Calculated properties

AcCuO3 (Pm-3m) was studied in r2SCAN, where its electrons per atom (filled shells, Cu 3d) equals 8.9, its band centre from the Fermi level (filled shells, Cu 3d) equals -3.68 eV, its electrons per atom (filled shells, Ac 6d) equals 1.0, its band centre from the Fermi level (filled shells, Ac 6d) equals -3.05 eV, its electrons per atom (filled shells, Ac 5f) equals 0.4 and its band centre from the Fermi level (filled shells, Ac 5f) equals -2.81 eV.
Within r2SCAN, orthorhombic Au2ZnIn2 (Pmmn) is found to have a unscreened plasma energy of free electrons of 7.05 eV, a least unscreened plasma energy over polarisations of 6.03 eV, a lowest plasmon of 10.83 eV, a plasmonic quality −ε1/ε2 at 633 nm of 0.77, a sunlight absorbed by an opaque piece of 25 % and a daylight through a 10 nm film of 20 %.
Within r2SCAN+U, orthorhombic Na2Ce2Br7 (Imm2) is found to have a nearest neighbours (Na–Br) of 2.95 Å and a nearest neighbours (Ce–Br) of 3.01 Å.
monoclinic Ca3Zn3In (C2/m) was studied in r2SCAN, where its field gradient Vzz (In) equals 9.26 ×10²¹ V/m², its field gradient's asymmetry (In) equals 0.60, its quadrupole coupling size (In) equals 173 MHz and its highest NQR line (In) equals 28.0 MHz.
Within r2SCAN, orthorhombic Sr4AuGa3 (Pmm2) is found to have a bulk modulus of 34 GPa.
Within HSE06, monoclinic V6NS2 (C2/m) is found to have a sizes of the largest moments within atomic spheres (V) of 1.28 μB.
orthorhombic PbYCuSe3 (Cmcm) was studied in r2SCAN, where its r2SCAN gap without the coupling equals 1.46 eV.
Within r2SCAN+rVV10 shifted to the HSE06 gap, triclinic Tb6NiBr10 (P-1) is found to have a refractive index at 589 nm (at 46° from c) of 1.61, a refractive index at 589 nm (at 39° from a) of 1.86 and a refractive index at 589 nm (at 30° from b) of 1.80.
Within r2SCAN, Pt2ZnAl (I4/mmm) is found to have an absorption of a small sphere in water (400 to 700 nm) of 19 μm²/μm³ and an absorption of a small sphere in water (700 to 1350 nm) of 6.2 μm²/μm³.
monoclinic Tl2Po3 (C2/c) was studied in r2SCAN+rVV10, where its energy above hull equals 8 meV/atom, its cohesive energy equals 2.57 eV/atom, its density equals 9.61 g/cm³ and its formation energy with spin-orbit coupling equals -0.093 eV/atom.
Ba4Fe2PtO10 (Cmce) was studied in r2SCAN+U, where its net magnetic moment equals 0.47 μB per atom.
monoclinic LaZnNiFeO6 (Cm) was studied in HSE06, where its sizes of the largest moments within atomic spheres (Fe) equals 3.09 μB and its sizes of the largest moments within atomic spheres (Ni) equals 1.50 μB.
Within r2SCAN, tetragonal Sr2NiCu3Sn4 (P-4m2) is found to have an electrons per atom (filled shells, Sn 5p) of 3.3 and a band centre from the Fermi level (filled shells, Sn 5p) of -2.71 eV.
Na2CaSnTe4 (P2/m) was studied in r2SCAN+rVV10, where its nearest neighbours (Sn–Te) equals 2.96 Å, its nearest neighbours (Ca–Te) equals 3.13 Å and its nearest neighbours (Na–Te) equals 3.15 Å.
Within r2SCAN, tetragonal AuGa8 (I4/mmm) is found to have a states at the Fermi level of 0.36 per eV per atom.
Within r2SCAN, tetragonal Sc3AgAu2 (P4/mmm) is found to have an electrons per atom (filled shells, Sc 3d) of 1.9, a band centre from the Fermi level (filled shells, Sc 3d) of -2.24 eV, an electrons per atom (filled shells, Ag 4d) of 9.7, a band centre from the Fermi level (filled shells, Ag 4d) of -5.33 eV, an electrons per atom (filled shells, Au 5d) of 9.6 and a band centre from the Fermi level (filled shells, Au 5d) of -5.24 eV.
Within r2SCAN, monoclinic Y2Zn3Al (Cm) is found to have a unscreened plasma energy of free electrons of 3.43 eV, a least unscreened plasma energy over polarisations of 3.16 eV, a lowest plasmon of 13.33 eV, a plasmonic quality −ε1/ε2 at 633 nm of 0.31, a sunlight absorbed by an opaque piece of 43 % and a daylight through a 10 nm film of 34 %.
Within r2SCAN, monoclinic Hg2PdPuO6 (C2/m) is found to have a distance to the next valence band of its spin of 0.00 eV.
tetragonal Mn2Pt9Ag (P4/mmm) was studied in r2SCAN, where its sizes of spin moments (with spin-orbit coupling, Mn) equals 4.05 μB.
Within r2SCAN+rVV10, orthorhombic Cs2PdAs2 (Cmcm) is found to have a mean Bader charge (Cs) of 0.73 e, a mean Bader charge (Pd) of -0.28 e and a mean Bader charge (As) of -0.59 e.
orthorhombic C13H16N4O2 (P21212) was studied in r2SCAN+rVV10 shifted to the HSE06 gap, where its refractive index at long wavelengths equals 1.72, its electronic permittivity equals 2.95, its refractive index at 589 nm equals 1.75, its birefringence at long wavelengths equals 0.075, its birefringence at 589 nm equals 0.086 and its Abbe number equals 32.
tetragonal CaLaSi4 (I-4m2) was studied in r2SCAN, where its volume equals 21.4 Å³ per atom.
Within r2SCAN, ScZrNi (Pnma) is found to have a bulk modulus of 101 GPa.
Within r2SCAN, triclinic Ag2PdIrF8 (P-1) is found to have an elastic constant (C45) of -7.8 GPa, an elastic constant (C46) of 0.3 GPa and an elastic constant (C56) of -5.1 GPa.